Task: estimate the r²SCAN+rVV10 result for a loss peak (mostly the Si-H stretch of SiH bonded to three Si) in the infrared difference spectrum (after less before, reacting groups only, field normal to the surface, 20 cm-1 line width) of the step SiH2Cl* → SiH* + HCl(g) (at two bonded surface atoms (Ge-SiH2Cl and Ge-H)) on otherwise H-saturated Si(110) surface (1.3 nm² surface cell) (remark: the product may have lower forms).
Answer: harmonic frequency 2130 cm-1

Task: estimate the ωB97M-V without VV10//ωB97X-D3(BJ) result for gaseous RuHCl2 (name: dichlorohydridoruthenium) (remark: not checked against measurements).
Answer: static electronic polarizability (α_xx + α_yy + α_zz)/3 10.2 Å^3

Task: estimate the optB88-vdW//r²SCAN+rVV10 result for the reaction C4H9S* + H2 → BuSH + H* at a full inhibitor layer of butanethiol (bound by BuSH + OH* → C4H9S* + H2O; 3.0 per nm²) on hydroxylated m-ZrO₂(1̄11) with 4.5 bridging OH/nm² (surface cell area 1.33 nm²) (remark: r2SCAN+rVV10 missed its lab check on layers' densities and losses; a higher saddle may lie on the way; the reference surface relaxed to a lower form; the surface rearranged as it relaxed).
Answer: E_TS − E_IS, with the adsorbed state as initial state (IS) 0.86 eV and energy of the transition state with respect to the separated reactants 0.77 eV

Task: estimate the DFT-HSE06 result for free-standing 2H-WS₂ monolayer with an adsorbed Na atom.
Answer: favoured charge state q for E_F in the middle of the gap 1 e, maximum stable defect charge q_max 1 e and most negative thermodynamically stable charge 0.00 e